Simulation summary

the gas-phase abstraction RuH2(PF3)4 + NH2 → RuH(PF3)4 + NH3 was studied in ωB97X-D3(BJ), where its Ru-H distance (reacting bond in the first reactant) equals 1.63 Å, its Ru-H Mayer bond order (reacting bond in the first reactant) equals 0.80 and its Hirshfeld charge on the Ru in the first reactant equals -0.03 e.